First-principles data

At the r²SCAN+rVV10 level, I4/mcm TlInTe2(110) on P-6m2 InSe(0001) shows an ideal work of separation of 0.221 J/m², a shortest interatomic distance across the interface of 3.59 Å and an interface dipole potential of -0.0930 eV.